{"compound": "O3Rh2", "space_group": "R-3c", "method": "DFT (r2SCAN)", "atomic volume [Å^3/atom]": 11}
{"compound": "(10-12) CaO6SiTe surface", "space_group": "P-6c2", "method": "DFT (r2SCAN)", "remark": "may be polar", "E_surf [J m⁻²]": 1.2}
{"compound": "Sr2Ir", "space_group": "Fm-3m", "method": "DFT (r2SCAN)", "magnetic moment [μB/atom]": 0.0}
{"compound": "LiO8Ta3", "space_group": "C2/c", "method": "hybrid DFT (HSE06)", "calculated minimum direct band gap [eV]": 5.11, "calculated band-gap energy (incl. SOC) [eV]": 4.98, "mass density [g/cm3]": 8.16, "energy relative to competing phases [meV/atom]": -5}
{"compound": "(100) CdLi6Mg2Si3Te12 surface", "space_group": "I-4", "method": "DFT (r2SCAN)", "E_surf [J m⁻²]": 0.3}
{"compound": "delafossite CuFeO2", "method": "r2SCAN+U, with HSE06's ε∞", "static k value": 14}
{"compound": "HfTi4B4C3", "space_group": "P-3m1", "method": "DFT (r2SCAN)", "E_form [eV per atom]": -1.0}
{"compound": "F3MoO24Re2W6", "space_group": "C2/m", "method": "r2SCAN, for the best-conducting or the mean polarisation", "lowest plasmon energy (best-conducting or mean polarization) [eV]": 2.02}
{"compound": "Re4Os4Ge13", "space_group": "C2/c", "method": "DFT (r2SCAN)", "elastic shear modulus [GPa]": 103, "Young's modulus [GPa]": 265}
{"compound": "wurtzite-derived Mg2N3Sb", "method": "r2SCAN+rVV10", "mass density [g/cm3]": 4.38, "energy relative to competing phases [meV/atom]": 28, "energy of cohesion [eV per atom]": 4.05}
{"compound": "Pb2ZrO6", "space_group": "Pnnm", "method": "hybrid DFT (HSE06)", "calculated minimum direct band gap [eV]": 1.74, "mass density [g/cm3]": 8.24, "energy relative to competing phases [meV/atom]": 26}
{"compound": "Mn5Si3-type Zr5Si3", "space_group": "P63/mcm", "system": "(10-10) surface", "method": "DFT (r2SCAN)", "E_surf [J m⁻²]": 2.2}
{"compound": "zinc-blende AsGa", "space_group": "F-43m", "system": "temperature: 300", "method": "DFT (r2SCAN)", "max. principal κL (300 K, BTE, r2SCAN) [W/mK]": 44.26, "lattice contribution to the thermal conductivity at 300 K (directional average, single isotope per element, r2SCAN + BTE) [W/mK]": 45.29, "fractional four-phonon contribution to the inverse lifetime of heat-carrying phonons at 300 K from Boltzmann transport theory at the r2SCAN level [%]": 10.3, "phonon MFP at 50% of cumulative κL at 300 K from the Boltzmann transport equation with r2SCAN [nm]": 180.2, "r2SCAN-BTE κl ∥ a at 300 K [W/mK]": 44.26, "κph(300 K) parallel to b from the Peierls–Boltzmann equation at the r²SCAN level [W/mK]": 44.26, "lab value": "thermal conductivity = 0.46 W/(cm K) (high resistivity)"}
{"compound": "Bi3K8O24Ta5", "space_group": "R3", "method": "hybrid DFT (HSE06)", "E_form [eV per atom]": -2.1}
{"compound": "FeMnNi8", "space_group": "P4/m", "method": "DFT (r2SCAN)", "E_form [eV per atom]": -0.1}
{"compound": "Ge2Se3", "space_group": "R-3m", "method": "vdW-DF-cx", "magnetic moment [μB/atom]": 0.0}
{"compound": "pyrite-type MnTe2", "method": "r2SCAN+rVV10", "compression modulus [GPa]": 44, "lab value": "bulk modulus = 32.4 GPa (pyrite)"}
{"compound": "BC2Pr2", "space_group": "I4/mmm", "method": "DFT (r2SCAN)", "remark": "4f moments left out", "magnetic moment [μB/atom]": 0.0}
{"compound": "Rb2BaSnTe4", "space_group": "P21/c", "method": "r2SCAN+rVV10", "atomic volume [Å^3/atom]": 42}
{"compound": "In2Ni2Ti", "space_group": "P-3m1", "method": "DFT (r2SCAN)", "magnetic moment [μB/atom]": 0.0}
{"compound": "CHfN3Na", "space_group": "Cmme", "method": "DFT (r2SCAN)", "calculated energy band gap [eV]": 1.9}
{"compound": "ScHf2Ta4Nb8", "space_group": "I4/mmm", "method": "DFT (r2SCAN)", "atomic volume [Å^3/atom]": 19}
{"compound": "Al4C5Sc2", "space_group": "R-3m", "method": "DFT (r2SCAN)", "remark": "the magnetic order is undecided", "maximum local moment m_max [μ_B]": 0.20, "saturation magnetic polarisation Js [T]": 0.04, "magnitude of the spin polarisation P at the Fermi energy [%]": 0.00, "energy change from FM to the most stable non-FM ordering [meV per magnetic atom]": 2}
{"compound": "CsGeS4Sb", "space_group": "P2_1", "method": "r2SCAN+rVV10", "mass density [g/cm3]": 3.76, "energy relative to competing phases [meV/atom]": -4, "energy of cohesion [eV per atom]": 3.58}
{"compound": "AlFe2Si3", "space_group": "P2_1/c", "method": "DFT (r2SCAN)", "compression modulus [GPa]": 156}
{"compound": "(131) ordered In0.5GaAl0.5BiSb surface", "space_group": "Fmm2", "method": "DFT (r2SCAN)", "E_surf [J m⁻²]": 0.5}
{"compound": "ordered Ga0.5Al1.5Se3", "space_group": "P3", "method": "r2SCAN with the gap of HSE06, with independent particles", "k_film(193 nm)": 1.50, "real part of the film's complex refractive index at 193 nm": 2.49}
{"compound": "Co3S4Zn", "space_group": "I-42m", "method": "DFT (r2SCAN)", "elastic shear modulus [GPa]": 35, "Young's modulus [GPa]": 92}
{"compound": "AgCaNiO6Re", "space_group": "P2_1", "method": "r2SCAN+U", "calculated energy band gap [eV]": 1.7}
{"compound": "(111) GeNa2Sn4Zn surface", "space_group": "Cc", "method": "DFT (r2SCAN)", "remark": "perhaps lowered by a distortion", "E_surf [J m⁻²]": 0.6}
{"compound": "Au5Ca", "space_group": "F-43m", "method": "r2SCAN, from the optical spectrum", "plasma frequency of the Drude term [eV]": 4.53}
{"compound": "2H-Se2W", "method": "hybrid DFT (HSE06)", "calculated minimum direct band gap [eV]": 2.00, "lab value": "smallest direct gap = 1.73 eV (2H)"}